DFT results

Si (silicon), chromium interstitial complexed with substitutional zinc (Cr$_{\mathrm{i}}$–Zn$_{\mathrm{Si}}$), charge 0, spin 2, about Cs symmetry, nucleus: Si with 3 Si at 2.34 to 2.38 Å, 1 Zn at 2.43 Å and 1 Cr at 2.70 Å, 2.7 Å from the atom with the most spin by DFT-HSE06 (remark: the isotropic part lacks core polarization) → principal ²⁹Si hyperfine value (smallest in size) 0.15 MHz, principal ²⁹Si hyperfine value (middle in size) 0.70 MHz, principal ²⁹Si hyperfine value (largest in size) -6.00 MHz
4H-silicon carbide in #186, tantalum interstitial (Ta$_{\mathrm{i}}$), 4H polytype, charge +2, spin 1/2, about Cs symmetry, nucleus: Si with 3 C at 1.76 to 1.92 Å and 1 Ta at 2.26 Å, 2.26 Å from the atom with the most spin by DFT-HSE06 (remark: the isotropic part lacks core polarization) → principal ²⁹Si hyperfine value (smallest in size) 7.30 MHz, principal ²⁹Si hyperfine value (middle in size) 8.11 MHz, principal ²⁹Si hyperfine value (largest in size) 15.8 MHz